Computed values

r²SCAN+rVV10//rev-vdW-DF2 run on elementary step cyclo[CCCH2CHCHCHCHCH]* + O* -> cyclo[CCCH2CHCCHCHCH]* + OH* on the Rh(100) surface (remark: the same calculation in rev-vdW-DF2 missed its lab check) finished: activation barrier from the separately adsorbed reactants = 1.43 eV
rev-vdW-DF2 run on the reaction MoBr* + H* → Mo* + HBr* on Mo/Si-terminated tetragonal MoSi2(110) (remark: this method missed its lab check; a lower path, on which other bonds change too, may exist) finished: activation barrier from the separately adsorbed reactants = 2.06 eV